Relaxed structures from a DFT study of Ni substituting for Mo at the coincidence interface of tetragonal MoSi2(110) with Ti-terminated TiN(111)

They can include metastable forms and reference structures, such as a clean host or a free molecule. Learned potentials proposed many of the starting structures, and made any amorphous part.

A slab (Mo23N27NiSi48Ti36, net moment 5.1 μB), relaxed in r2SCAN with the first 30 atoms held:
135
Lattice="9.0347 0 0 4.4959 7.8367 0 0 0 33.79" pbc="T T F"
N 1.582 0.814 12.535
N 4.575 0.823 12.461
N 7.62 0.825 12.458
N 3.077 3.426 12.525
N 6.094 3.425 12.522
N 9.102 3.429 12.535
N 4.577 6.044 12.522
N 7.598 6.045 12.522
N 10.599 6.021 12.461
Ti 10.594 7.78 13.434
Ti 4.599 2.537 13.63
Ti 3.063 5.188 13.63
Ti 7.581 2.528 13.669
Ti 6.103 5.179 13.734
Ti 9.111 5.2 13.676
Ti 4.539 7.78 13.669
Ti 7.618 7.778 13.676
Ti 1.567 2.552 13.761
Si 3.794 1.313 15.881
Si 8.425 1.291 15.889
Si 6.064 2.585 15.906
Si 10.635 5.1 15.881
Si 3.833 6.436 15.906
Si 8.305 6.454 15.917
Mo 3.84 3.868 16.049
Mo 8.342 3.867 16.03
Mo 6.08 7.774 16.03
Mo 10.596 7.781 15.954
Si 1.594 2.567 16.229
Si 6.069 5.159 16.208
Ni 3.087 1.678 4.764
Ti 1.61 2.539 6.497
Ti 4.56 2.544 6.498
Ti 7.601 2.564 6.504
Ti 3.081 5.158 6.49
Ti 6.091 5.169 6.505
Ti 9.096 5.168 6.504
Ti 4.59 7.787 6.489
Ti 7.584 7.817 6.5
Ti 10.589 7.789 6.49
N 6.104 1.686 7.601
N 9.107 1.687 7.605
N 4.585 4.306 7.607
N 7.597 4.299 7.612
N 10.607 4.303 7.604
N 6.078 6.908 7.608
N 9.099 6.906 7.603
N 12.109 6.912 7.581
N 3.084 1.688 7.681
Ti 1.569 0.808 8.84
Ti 4.606 0.809 8.815
Ti 7.609 0.812 8.794
Ti 3.081 3.444 8.834
Ti 6.091 3.429 8.817
Ti 9.106 3.428 8.823
Ti 4.576 6.043 8.81
Ti 7.59 6.042 8.817
Ti 10.608 6.041 8.794
N 10.6 7.78 10.046
N 1.574 2.558 10.077
N 4.582 2.566 10.068
N 7.611 2.564 10.064
N 3.077 5.162 10.067
N 6.09 5.172 10.083
N 9.097 5.159 10.063
N 4.583 7.785 10.069
N 7.575 7.783 10.069
Ti 3.087 1.688 11.318
Ti 6.103 1.705 11.27
Ti 9.102 1.685 11.323
Ti 4.596 4.305 11.335
Ti 7.588 4.3 11.349
Ti 10.607 4.3 11.317
Ti 9.074 6.898 11.271
Ti 12.122 6.907 11.264
Ti 6.081 6.903 11.351
Si 2.709 0.593 18.235
Si 7.218 0.592 18.183
Mo 4.967 1.898 18.226
Si 7.224 3.21 18.236
Si 9.471 4.517 18.235
Mo 11.726 5.827 18.225
Si 4.953 7.132 18.236
Si 9.48 7.135 18.186
Mo 9.466 1.894 18.266
Si 2.727 3.224 18.307
Si 4.937 4.504 18.296
Mo 7.229 5.832 18.264
Si 3.853 1.252 20.502
Si 8.356 1.252 20.521
Si 1.557 2.547 20.527
Si 6.082 2.544 20.499
Mo 3.831 3.864 20.521
Mo 8.349 3.859 20.506
Si 6.104 5.18 20.528
Si 10.611 5.183 20.502
Si 3.806 6.473 20.499
Si 8.335 6.472 20.521
Mo 6.075 7.786 20.506
Mo 10.594 7.781 20.501
Si 2.703 0.588 22.768
Si 7.209 0.588 22.769
Mo 4.964 1.905 22.766
Mo 9.479 1.903 22.785
Si 2.713 3.217 22.779
Si 7.225 3.22 22.768
Si 4.959 4.517 22.799
Si 9.462 4.516 22.768
Mo 7.214 5.823 22.758
Mo 11.729 5.821 22.766
Si 4.961 7.129 22.767
Si 9.471 7.131 22.788
Si 3.851 1.26 25.041
Si 6.08 2.549 25.041
Mo 3.848 3.874 25.029
Mo 8.345 3.866 25.014
Si 10.614 5.176 25.041
Si 3.806 6.467 25.042
Mo 6.079 7.778 25.008
Mo 10.575 7.77 25.027
Si 8.364 1.254 25.061
Si 1.564 2.549 25.063
Si 6.13 5.196 25.11
Si 8.295 6.45 25.108
Si 2.683 0.597 27.244
Mo 4.97 1.907 27.192
Mo 9.487 1.892 27.196
Mo 11.722 5.819 27.192
Si 4.962 7.15 27.245
Si 7.186 0.567 27.313
Si 2.748 3.23 27.314
Si 7.263 3.189 27.252
Si 4.929 4.504 27.294
Si 9.469 4.468 27.252
Si 9.491 7.146 27.292
